Calculated properties

Crystal, Symmetry, Case, Method, Remark, Result
symmetric Σ13(510) grain boundary in FCC Ir with tilt axis [001], -, -, LAK + Landauer transport, the same calculation in r2SCAN missed its lab check, area-normalized resistance 0.581 fΩ m²; mean electron reflectivity 53.8 %; Landauer conductance per unit area 0.9246 ×10¹⁵ S/m²
HfZrO4, Pc, "vacancy of O next to a vacancy of O, polar orthorhombic phase, Hf and Zr in alternate (001) planes, charge -1, spin 1/2, on the O site with 2 Hf and 2 Zr at a mean 2.19 Å and the O site with 2 Hf and 2 Zr at a mean 2.19 Å, about C1 symmetry, nucleus: Hf with 6 O at 2.04 to 2.23 Å, 3.86 Å from the atom with the most spin", PBEsol on HSE06 geometries, hardly checked against measurements for such a metal; this charge is never the stable one; the isotropic part lacks core polarization, A_iso(¹⁷⁷Hf) 40.2 MHz; axial hyperfine constant b of hafnium-177 with A∥ = a + 2b 3.66 MHz
gas-phase dissociative ionization e⁻ + 4-CF3C6H4NH2 → C6H6N⁺ (SMILES Nc1cc[c]cc1) + CF3 + 2 e⁻, -, parent molecule: 4-(trifluoromethyl)aniline, r²SCAN-D4//ωB97X-D3(BJ), -, 0 K thermochemical limit for the reaction 11.97 eV
amorphous InGaZnO4, -, "O atom (neighbours Ga at 1.93 Å (which has 4 O), Zn at 2.01 Å (5 O), Zn at 2.06 Å (4 O), In at 2.23 Å (6 O); 3.59 Å from the defect) at an O vacancy (charge +2; the missing O was bonded to 1 In and 3 Zn; nearest metals Zn at 2.0 Å, In at 2.2 Å, Zn at 2.4 Å, Zn at 2.7 Å and Zn at 3.3 Å), spectrum broadened by 1 eV, photon energies calibrated using the experimental ZnO peak", r²SCAN with half a core hole, not checked against measurements; a learned potential made the glass; includes a lasting rearrangement of the glass, O K-edge absorption cross section at the 1st of 4 peaks 1.32 Mb; oxygen K-edge photoabsorption cross section at peak 2 of 4 0.89 Mb; absolute height of the 3rd of 4 oxygen K-edge absorption peaks 0.78 Mb; peak absorption cross section σ_peak at the oxygen K edge (4th peak out of 4) 0.53 Mb
non-crystalline TiO2 with 4.1 surface OH groups per square nanometer, -, "reaction O-H* + TiCl4 → O-TiCl3* + HCl at a full inhibitor layer of butanethiol (bound by BuSH + OH* → C4H9S* + H2O; 2.7 per nm²), at a gas pressure of 10 Pa, in a 1.46 nm² simulation cell", transition-state theory on r²SCAN+rVV10, not checked against measurements; an unconfirmed saddle; one patch of a glass that a learned potential made; the separated products may be too high; with estimated vibrations, "log10 of net reaction events per site per second at 150 °C, disregarding competing reactions 1.8; log10 of net reaction events per site per second at 250 °C, disregarding competing reactions 3.8; log10 of net reaction events per site per second at 350 °C, disregarding competing reactions 4.2"
CHNH adsorbed on Ru(0001), -, -, rev-vdW-DF2, -, smallest bond length between C of the adsorbate and Ru of the surface 2.02 angstrom; smallest bond length between N of the adsorbate and Ru of the surface 2.08 angstrom; intra-adsorbate C–H bond length 1.10 angstrom; intra-adsorbate C–N bond length 1.37 angstrom; intra-adsorbate N–H bond length 1.03 angstrom
amorphous phase of In-Ga-Zn-O with 3:2:1 cation stoichiometry, -, "O atom (neighbours Ga at 1.82 Å (which has 3 O), In at 2.14 Å (6 O), In at 2.17 Å (6 O); 2.98 Å from the defect) at an O vacancy (charge +1; the missing O was bonded to 1 In and 2 Ga; nearest metals Ga at 1.8 Å, Ga at 2.1 Å, In at 2.6 Å, Ga at 3.3 Å and Zn at 3.6 Å)", HSE06 on r²SCAN geometries, a learned potential made the glass; it may ionize in a larger cell; this form is never the stable one in HSE06, s-like net spin within the atom's PAW radius 0.005 electrons; p-projected spin density integrated over the atomic PAW sphere 0.035 electrons
amorphous Ga2O3, -, "O atom (bonded to 3 Ga; 3.95 Å from the defect) at interstitial H (charge -1; as a hydroxyl; nearest metals Ga at 2.4 Å, Ga at 2.7 Å, Ga at 3.6 Å, Ga at 3.7 Å and Ga at 3.7 Å)", r²SCAN, "such values missed their lab check; a learned potential made the glass; metals trap two of the electrons, and in HSE06 such forms are almost never as stable as charge +1", electric quadrupole coupling constant C_Q of the O-17 nucleus 5.88 MHz; electric-field-gradient (EFG) asymmetry η 0.39
m-zirconia, -, chlorine interstitial, DD-RSH-CAM, a lower state may be missing; a further charge may be stable; this method missed its lab check, maximum stable charge state 3 e; lowest stable defect charge state -1 e
sapphire (alumina), -, "aluminum-site phosphorus, charge state +1, total spin 1/2, approximate point group C3", r²SCAN on HSE06 geometries, this charge is never the stable one, total aluminum spin population 0.02 electrons; total oxygen spin population 0.50 electrons; total phosphorus spin population 0.48 electrons
wurtzite AlN, P63mc, "vacancy of N next to interstitial H, charge +1, spin 1/2, about C1 symmetry, nucleus: Al with 3 N at 1.85 to 1.89 Å, 3.17 Å from the atom with the most spin", DD-PBE0 on HSE06 geometries, this charge is never the stable one, ²⁷Al quadrupolar coupling constant 15.6 MHz; spin density integrated over the atom's Voronoi cell 0.219 electrons
(0001) surface of β-Si3N4 bearing 6.0 NH2 and 6.0 NH per square nanometer, -, "band of the wag of CH2 bonded to C and N (mixed with the umbrella of CH3 bonded to C; 2 modes per cell) at the reacting site after the step N-H* + Hf(NEtMe)4 → N-Hf(NEtMe)3* + HNEtMe, lateral cell size 1.5 nm²", GGA-PBEsol, "not checked against measurements; the product may have lower forms; rough, from few k-points", "absolute IR intensity A per cell (E ∥ surface, both directions summed) 51 km/mol"
step c-[CH(SiH)CHCHCHCH](ad) → c-[CH(Si)CHCHCHCH](ad) + H(ad) on the Si-terminated (011) facet of MnP-structured RhSi (b < a < c), -, -, harmonic transition-state theory on rev-vdW-DF2, this method missed its lab check on barriers, "log₁₀ of the forward rate constant kf (s⁻¹) at 200 °C 9.2; log₁₀ of the forward rate constant kf (s⁻¹) at 300 °C 9.9; log₁₀ of the forward rate constant kf (s⁻¹) at 400 °C 10.4; lg(k_rev/s⁻¹) at 300 °C, site-normalised, unit coverages 12.3"
amorphous phase of In-Ga-Zn-O with 1:3:2 cation stoichiometry, -, "Zn atom (neighbours O at 1.86, 1.93 and 1.95 Å; nearest metal Ga at 2.91 Å; 3.51 Å from the defect) at interstitial H (charge +1; as a hydroxyl; nearest metals Ga at 2.4 Å, Ga at 2.5 Å, Ga at 2.5 Å, Ga at 2.7 Å and In at 3.2 Å)", LAK on r²SCAN geometries, such values missed their lab check; a learned potential made the glass, ⁶⁷Zn NQCC (C_Q) 50.9 MHz; electric-field-gradient (EFG) asymmetry η 0.38
InAs (F-43m) with B replacing 3.12% of the In atoms (5.6×10²⁰ cm⁻³), -, "periodically repeated neutral impurity, at the pure host's r2SCAN+rVV10 lattice constants, SOC not included", LAK on r²SCAN geometries, not checked against measurements, "shift of the valence band maximum on doping, referenced to the host atomic cores 0.001 eV; spectral weight retained by the valence band edge 96 %; B contribution to the valence band maximum 0.3 %; EC(doped) − EC(undoped) with the host cores aligned -0.143 eV; unfolded spectral weight of the conduction band minimum 92 %; B share of the CB edge 2.5 %"
gaseous Te(OMe), -, name: methoxotellurium, ωB97X-D3(BJ), -, energy of zero-point vibrations 1.129 eV; lowest harmonic frequency 93 cm-1; highest ν_harm 3139 cm-1
dissociative electron attachment to gas-phase GeOBr yielding Br⁻ and GeO, -, -, B2GP-PLYP-D3(BJ)//ωB97X-D3(BJ), not checked against measurements, 0 K thermochemical limit for the reaction -2.59 eV
the gas-phase reaction Ga(OEt) → Ga(OH) + C2H4, -, -, transition-state theory on r²SCAN-D4//PBE0-D3(BJ), not checked against measurements, "log10 of the first-order rate coefficient at the high-pressure limit, in s⁻¹, at 200 °C -14.6; log10 of the first-order rate coefficient at the high-pressure limit, in s⁻¹, at 300 °C -9.6; log10 of the first-order rate coefficient at the high-pressure limit, in s⁻¹, at 400 °C -6.1"
Pt_5 cluster adsorbed on Al(111), -, before reaction with the surface, GGA-PBEsol, "the same calculation in r2SCAN+rVV10 missed its lab check; a larger cell may hold a lower, longer shape; rests on an intact structure that is metastable against reacting with the surface", energy of the heaped or upright form less the flat-lying form 1.70 eV
"monoclinic P21/c phase of ZrO2 with 6.25% of its cations replaced by Sr, one adjacent cation plane after another along the c axis of the polar phase, and 3.12% of its O atoms removed for charge neutrality", -, "Zr30Sr2O62 supercell, zero stress", r²SCAN+rVV10, -, effective number of nearest neighbors of Sr 4.9; average bond length of Sr 2.371 angstrom; effective number of nearest neighbors of Zr 6.7; average bond length of Zr 2.142 angstrom; effective number of nearest neighbors of O 3.4; average bond length of O 2.147 angstrom
gas-phase ligand-exchange reaction Si(OCH3)4 + Si2H6 → SiH(OCH3)3 + CH3OSiH2SiH3, -, -, PBE0-D3(BJ)//ωB97X-D3(BJ), not checked against measurements, enthalpy barrier at 298 K with respect to the free reactants on the singlet potential energy surface 99.7 kJ/mol
regular O atom near the a-SiO2/a-InGaZnO4 interface, -, "2.2 Å into the amorphous InGaZnO4 from interface 2, total charge +1, reaction: O-H → H on another O, sought towards the channel's middle", HISS + transition-state theory with a kT/h prefactor, one path at one site in one model; not checked against measurements, "log10 kf (kf in s⁻¹, ZPE-corrected) at 125 °C 5.2; log10 kf (kf in s⁻¹, ZPE-corrected) at 400 °C 8.6"
amorphous phase of In-Ga-Zn-O with 1:3:6 cation stoichiometry, -, "Ga atom (bonded to 4 O; 3.88 Å from the defect) at interstitial H (charge -1; as a hydroxyl; nearest metals Zn at 2.3 Å, Zn at 2.4 Å, Ga at 2.4 Å, Zn at 2.7 Å and Zn at 2.9 Å)", r²SCAN, "such values missed their lab check; a learned potential made the glass; metals trap two of the electrons, and in HSE06 such forms are almost never as stable as charge +1", ⁷¹Ga QCC (C_Q) -11.9 MHz; electric-field-gradient (EFG) asymmetry η 0.62
gaseous AsHEt, -, name: ethylhydridoarsenic, ωB97X-D3(BJ), -, As–H interatomic distance (central atom to ligand) 1.524 angstrom; As–C interatomic distance (central atom to ligand) 1.967 angstrom; angle C-As-H 95 degrees
amorphous SiO2 with 4.1 OH per nm², -, "RuO4 adsorbed on a full inhibitor layer of trimethoxy(propyl)silane (bound by Si(nPr)(OMe)3 + H* → SiC5H13O2* + CH4O; 2.8 per nm²), less one molecule per cell,, 1.45 nm² cell", HSE06-D3(BJ)//r²SCAN+rVV10, not checked against measurements; one patch of a glass that a learned potential made; the slab has a lower form, "energy of molecular adsorption, with negative values meaning bound -0.69 eV"
gaseous W(O)Me2, -, name: dimethyloxotungsten, ωB97M-V//ωB97X-D3(BJ), a ground state's spin is unsure, "singlet–triplet splitting ΔEST (singlet minus triplet, no ZPE) 0.08 eV"
HfSi, Pnma, "(101) surface, outer planes as cut: Hf/Si/Si/Si at depths of 0.0/0.1/0.4/1.2 Å, axes: 6.9 × 3.8 × 5.2 Å", r²SCAN+rVV10//rev-vdW-DF2, not checked against measurements, surface energy per unit area (at mid-range chemical potentials) 2.14 J/m2
neutral Zn atom interacting with a neutral Tc atom in vacuum, -, "lowest electronic state found, positive when Tc carries the partial positive charge", scalar-relativistic r²SCAN, -, net electric dipole at a pair distance of 2.2 Å 0.45 D; net electric dipole at a pair distance of 2.4 Å 0.37 D
amorphous SiOₓ with x = 1.5 (modelled as Si44O66), -, "reaction Si-Si + NH3 → Si-NH2 + H-Si of one molecule with one Si-Si bond, at one 2.29 Å bond picked as typical, with the attacked Si bonded to 2 O and 2 Si, and the leaving Si to 1 O and 3 Si at angles of 101°, 104° and 110° to the bond", rev-vdW-DF2 on r²SCAN+rVV10 geometries, not checked against measurements; the glass is a bond-switching model, relative energy ΔE of the reactant complex (free gas + empty glass = 0) -0.58 eV
the reaction SiH4* → SiH3* + H* on Si-terminated C54-TiSi2(111) precovered with 8.8 Si per nm², -, 1.36 nm² cell, optB88-vdW//rev-vdW-DF2, the same calculation in rev-vdW-DF2 missed its lab check on clean surfaces' barriers, "energy barrier for the surface reaction from the adsorbed initial state 1.01 eV; reverse barrier height, Eb,rev, from products at infinite separation on the surface 1.48 eV; apparent activation barrier, referenced to the gas-phase reactant 0.73 eV"
the gas-phase dissociative electron attachment e⁻ + IrH(CO)3 → Ir(CO)3 + H⁻, -, -, ωB97M-V//ωB97X-D3(BJ), not checked against measurements, 0 K thermochemical limit for the reaction 2.65 eV
gaseous tetrakis(ethylmethylamido)tin (Sn(NEtMe)4), -, "C atom (bonded to 3 H and N; one of 4 alike), isolated molecule", RPBE ΔSCF on r²SCAN+rVV10 geometries, -, "C 1s ionization potential (IP, relative to vacuum, aligned to one experimental line) 290.76 eV; C 1s binding energy shift relative to C bonded to 4 H in gas-phase CH4 -0.08 eV"